Computed values

formula & case & functional & remark & result \\
\hline
amorphous WO$_3$ slab with a surface OH density of 4.1 per nm², modeling the native oxide on tungsten & reaction OH* + aniline → NHPh* + H2O, supercell area of 1.46 nm² & rev-vdW-DF2//r2SCAN+rVV10 & not checked against measurements; one patch of a glass that a learned potential made & reaction energy (from the separated reactants to the separated products) 0.01 eV; reaction energy (from the separated reactants to the separated products, with the surface annealed) -0.08 eV \\
surface reaction Ta(NH)Br$_3$(a) → TaNBr$_3$(a) + H(a) on the N termination of ε-TaN(10$\bar{1}$1) & - & optB88-vdW//rev-vdW-DF2 & this method puts whole depositions too far uphill & reaction energy (each species adsorbed separately) -1.23 eV \\
CH$_3$N(C)CH$_2$CN(CH)CH$_3$* → CH$_3$N(C)CH$_2$C* + CH$_3$NCH* on Ni(111) & - & RPBE//rev-vdW-DF2 & not checked against measurements & reaction energy (each species adsorbed separately) -0.89 eV \\
loss of one H atom from adsorbed CH$_3$C(O)O to the Ru(10$\bar{1}$1) surface, leaving CH$_2$C(O)O* and H* & - & optB88-vdW//rev-vdW-DF2 & not checked against measurements & reaction energy (each species adsorbed separately) 0.01 eV \\
ring-opening reaction of cyclo[C(CHC)CHCHCHCH]* to adsorbed CHCHCHC(CH)CHC over Rh(111) & - & optB88-vdW//rev-vdW-DF2 & not checked against measurements & reaction energy (each species adsorbed separately) 0.66 eV \\
*Mo(HCl)(NH$_2$)Cl → *Mo(NH$_2$)Cl + *HCl on β-Mo$_2$N(001) (Mo/N-terminated) & - & r2SCAN+rVV10//rev-vdW-DF2 & this method puts whole depositions too far uphill; the program warned about an electronic state & reaction energy (each species adsorbed separately) 0.04 eV \\
Cu$_2$O(100) with bridging OH at an areal density of 5.6/nm², standing in for copper's native oxide & reaction C6H11* + H2 → C6H12 + H* at a full inhibitor layer of 3-hexyne (bound by hexyne + H* → C6H11*; 2.8 per nm²), supercell area of 1.43 nm² & optB88-vdW//r2SCAN+rVV10 & r2SCAN+rVV10 missed its lab check on layers' densities and losses & reaction energy (from the separated reactants to the separated products) 0.04 eV \\
β-Si3N4(0001) with 6.0 OH and 6.0 NH per nm², carrying the product of Ru(dmbd)(CO)3 → Ru(dmbd)(CO)2* + CO & reaction Ru(dmbd)(CO)2* + H2 → RuH(CO)2(dmbd·H)*, supercell area of 1.50 nm² & rev-vdW-DF2//r2SCAN+rVV10 & not checked against measurements; the slab has a lower form & reaction energy (from the separated reactants to the adsorbed products, with the surface annealed) -0.49 eV \\
reaction Al(CH3CH(CH2)CH3)(EtCp)* → Al(CH3CH(CH2)CH3)* + (EtCp)* on Al/Ni-terminated NiAl(110) & - & r2SCAN+rVV10//rev-vdW-DF2 & this method puts whole depositions too far uphill & reaction energy (each species adsorbed separately) -0.24 eV \\
(0001) surface of GaN with hydrogen coverage outside the reaction site and a single magnesium atom in the nearest like top-layer position not bonded to that site & reaction NH2* + H* → NH3(g) (recombinative desorption) at two neighbouring top atoms (Ga-NH2 and Ga-H), H adatoms at 0.75 per surface atom, 1.05 nm² cell & rev-vdW-DF2//r2SCAN+rVV10 & not checked against measurements; the surface rearranged as it relaxed & reaction energy (to the separated products) 0.49 eV; reaction energy (to the adsorbed products, before desorption) -0.79 eV; desorption energy of the gaseous product 1.28 eV \\
CH$_3$CH$_2$CH$_2$_ad → CH$_3$CH$_2$CH_ad + H_ad on PtSi (011) (Si-terminated, axes b < a < c) & - & optB88-vdW//rev-vdW-DF2 & not checked against measurements & reaction energy (each species adsorbed separately) 0.79 eV \\
reaction Rh(Me-amd)(CO)2* → Rh(Me-amd)(CO)* + CO* on Si-terminated MnP-type RhSi(011) (axes b < a < c) & Me-amd: N,N'-dimethylacetamidinate & RPBE//rev-vdW-DF2 & this method puts whole depositions too far uphill & reaction energy (each species adsorbed separately) -0.10 eV \\